DFT results

ZrS2 (R-3m), S_i center, Δμ at the growth limit of lowest defect ΔH_f / r2SCAN+rVV10 with HSE06 band edges (remark: further charges may be stable) / formation energy with Fermi level at valence band top (charge 0) 1.27 eV / formation energy with Fermi level at valence band top (charge -1) 3.47 eV / formation energy with Fermi level at valence band top (charge -2) 4.45 eV
wurtzite GaN (P63mc), (Ca_Ga + Ga_i) complex / r2SCAN / binding energy (positive if they attract) (Ca_Ga(-1) + Ga_i(+3) → Ca_Ga–Ga_i(+2)) 3.07 eV / binding energy (positive if they attract) (Ca_Ga(-1) + Ga_i(+1) → Ca_Ga–Ga_i(0)) 0.99 eV
Magnéli phase V5O9 (P-1), (10-1) surface, ending in O over O, O, O, 2 V and O / r2SCAN / surface energy 1.18 J/m2
YMgAlSe4 (Imma), Li on Mg's site, in the growth that favours it most / r2SCAN+rVV10 with HSE06 band edges (remark: further charges may be stable) / formation energy with Fermi level in mid gap 0.86 eV
CaAuSb(10-10) surface (P63mc), top layer AuSb, then 2 Ca / r2SCAN / surface energy 0.87 J/m2
In5Bi (R32), (0001) surface, ending in In over Bi / r2SCAN / work function 4.03 eV
LiCaYBr6 (P-31c), Tm on Ca's site / r2SCAN+rVV10 with HSE06 band edges (remark: further charges may be stable) / unpaired electrons outside 4f shells (charge +1) 0.00 / unpaired electrons outside 4f shells (charge 0) 1
VPt (P4/mmm), (001) surface, ending in half a plane of Pt over V / r2SCAN / work function 4.49 eV
BiScO4 (Cmmm), V_O center, 4g (0.31, 0, 0) / HSE06 (remark: further charges may be stable) / transition level above valence band (+2/+1) 1.24 eV / transition level below conduction band (+2/+1) 0.51 eV / transition level above valence band (+1/0) 1.27 eV / transition level below conduction band (+1/0) 0.48 eV
Li3SmSb2 (P-3m1), Mg_Li center, Wyckoff position 2d (1/3, 2/3, 0.15) / r2SCAN with HSE06 band edges (remark: 4f levels left out) / transition level above valence band (+1/0) 0.07 eV / transition level below conduction band (+1/0) 0.00 eV
Bi0.5Lu1.5Ru2O7 (Fd-3m), statistically disordered mixed crystal / HSE06 / theoretical band gap 1.39 eV
Na2PtSe2 (Cmc21), (010) surface, ending in Se over Na / r2SCAN / outer atoms move out from slab middle (Se) 0.21 Å
ScPSe3S (P-1), Se_i center / r2SCAN+rVV10 with HSE06 band edges (remark: further charges may be stable) / transition level above valence band (+2/+1) 0.53 eV / transition level below conduction band (+2/+1) 1.47 eV / transition level above valence band (+1/0) 0.74 eV / transition level below conduction band (+1/0) 1.26 eV
monoclinic HfO2 (P21/c), Ba on Hf's site next to In on Hf's site / HSE06 (remark: the host may rearrange around Ba_Hf–In_Hf(0); the host may rearrange around Ba_Hf(+1); a lower state of Ba_Hf(+1) may be missing) / binding energy (positive if they attract) (Ba_Hf(+1) + In_Hf(-1) → Ba_Hf–In_Hf(0)) 1.02 eV
InGaAs2, Cu migration by the interstitial mechanism, ordered zinc-blende, charge +1 / r2SCAN (remark: The lowest form's or the saddle's largest moves, in the smaller cell and then in HSE06, add up to over 0.8 Å, so HSE06's value is less sure) / migration barrier (within the (0 0 1) plane) 0.40 eV
Fe2BP3O12(10-11) surface (P63/m), top layer O (out of FePO2), then O, FePO (out of FePO2) and O / r2SCAN+U / surface energy 0.65 J/m2